Simulation summary

crystal	space group	case	functional	remark	result
ScAlTe2	P-6m2	2 + 2 superlattice	r2SCAN meta-GGA	-	E_form -0.76 eV/atom
TiCuAu	P6/mmm	2 + 2 superlattice	EAM (force field)	-	mean atomic volume 16.3 Å³ per atom
intermetallic Hf2Zr3Rh	R-3m, rhombohedral	-	DFT (PBEsol)	-	E_form -0.21 eV/atom
intermetallic InSn	P-3m1, trigonal	SL with (m, n) = (2, 2)	r2SCAN meta-GGA	-	density of states N(E) averaged over approximately E_F ± 0.4 eV 0.509 states/eV per atom
intermetallic CrFeIr6	P4/mmm, tetragonal	SL with (m, n) = (1, 1)	optPBE-vdW	-	E_form -0.14 eV/atom
Hf2FeIr	Fm-3m	-	DFT (PBEsol)	-	density of states N(E) averaged over approximately E_F ± 0.4 eV 0.554 states/eV per atom; spin polarization near E_F 40.38 %; largest on-site spin moment 1.234 μ_B; MCA energy (positive for easy-axis anisotropy) 0.000 meV per atom; K_MCA (> 0 for an easy axis) 0.000 MJ/m³; orbital magnetic moment of the most magnetic element 0.020 μ_B
Pd2Pt2NiCu3	P4mm	1 + 1 superlattice	r2SCAN meta-GGA	-	E_form -0.12 eV/atom
CdHgS2	R3m	-	DFT (PBEsol)	-	E_form -0.40 eV/atom
intermetallic Ag3Au3Sn2	Pmn2_1, orthorhombic	SL with (m, n) = (2, 2)	DFT (PBEsol)	-	R(589 nm) 74.93 %; refractive index n (λ = 589 nm) 1.907; k at 589 nm 4.688; refractive index n (λ = 193 nm) 1.190; k at 193 nm 1.728
ScHBr2	P63/mmc	-	PET-OMAD-S+D3(BJ) (machine-learned potential)	-	E_form -1.64 eV/atom
Rb2Al2AsP	P2/m	1 + 1 superlattice	B3PW91	-	computed band gap 1.54 eV
TiGeO4	I4_1/amd, tetragonal	-	MACE-MPA-0 (machine-learned potential)	-	E_form -2.32 eV/atom
intermetallic Sc4AuAg2Cd	R-3m, rhombohedral	-	r2SCAN meta-GGA	-	a 4.855 Å; unit-cell parameter c 23.77 Å; mass per unit volume 7.238 g cm⁻³; avg. NN distance r_NN 2.903 Å; average distance between Ag and its 14 nearest neighbours 3.175 Å
intermetallic Ba2PtAu	R3m, rhombohedral	-	PET-OMat-S (machine-learned potential)	-	E_form -0.63 eV/atom
intermetallic MoMnFeGa	F-43m, cubic	-	MACE-MPA-0 (machine-learned potential)	-	G_H 79.81 GPa; E_VRH 210.9 GPa; elastic modulus C11 250.6 GPa; elastic modulus C12 170.0 GPa; elastic modulus C44 125.8 GPa; Voigt-Reuss-Hill Poisson ratio ν_VRH 0.321
cadmium zinc mercury sulfide (Cd2ZnHgS4)	Pm, monoclinic	SL with (m, n) = (1, 1)	Stillinger-Weber (force field)	-	G_H 32.66 GPa; E_VRH 84.02 GPa; Voigt-Reuss-Hill Poisson ratio ν_VRH 0.286; polycrystalline P-wave velocity 4.475 km s⁻¹; transverse acoustic velocity v_T in polycrystalline form 2.449 km s⁻¹; θ_D^el 283.4 K
cesium lead arsenide (CsPbAs)	R3m, rhombohedral	-	WC	-	computed band gap 0.52 eV
A15 Nb3Al	-	-	HSE06 hybrid DFT	-	density of states N(E) averaged over approximately E_F ± 0.4 eV 0.955 states/eV per atom
tantalum molybdenum carbide (TaMoC2)	P-6m2, hexagonal	SL with (m, n) = (3, 3)	optB88-vdW	doubtful: it includes the strain energy of another functional's geometry	E_form -0.29 eV/atom
intermetallic Fe2CoGa4	I4/mmm, tetragonal	-	PET-OMat-S (machine-learned potential)	-	bulk modulus K 145 GPa
YSeS	Pmmm, orthorhombic	SL with (m, n) = (1, 1)	revTPSS	-	E_form -1.75 eV/atom
intermetallic Nb2AlGa	I-4m2, tetragonal	SL with (m, n) = (1, 1)	PET-OMat-S (machine-learned potential)	-	mean atomic volume 17.0 Å³ per atom
Li2Cd2Ag	P4/m	1 + 1 superlattice	DFT-LDA	-	computed band gap 0.00 eV
gallium aluminum oxide (GaAlO3)	R3c, rhombohedral	-	DFT (PBEsol)	-	E_form -2.55 eV/atom
intermetallic Co8NiPd	Pmmm, orthorhombic	SL with (m, n) = (1, 1)	DFT (PBEsol)	-	average distance between Pd and its 12 nearest neighbours 2.574 Å
Mo2AsP	Pmm2, orthorhombic	SL with (m, n) = (1, 1)	SCAN	-	density of states N(E) averaged over approximately E_F ± 0.4 eV 0.402 states/eV per atom
Cd3MgSe2S2	R3m, rhombohedral	SL with (m, n) = (4, 4)	HSE06 hybrid DFT	-	E_form -0.92 eV/atom
NdSeF	P4/nmm, tetragonal	-	r2SCAN meta-GGA	-	largest on-site spin moment 2.729 μ_B
ZrSnSe2S2	P-4, tetragonal	SL with (m, n) = (2, 2)	DFT (PBEsol)	doubtful	ε(0) 11.6
tantalum vanadium silicide (TaVSi4)	P4/nmm, tetragonal	SL with (m, n) = (2, 2)	BLYP	doubtful: it includes the strain energy of another functional's geometry	E_form -0.01 eV/atom
lanthanum iron germanide (LaFeGe)	P4/nmm, tetragonal	-	r²SCAN+rVV10	-	density of states N(E) averaged over approximately E_F ± 0.4 eV 0.824 states/eV per atom
Ba2Ag2BiSb	P-6m2	1 + 1 superlattice	r2SCAN meta-GGA	-	θ_D^el 201.6 K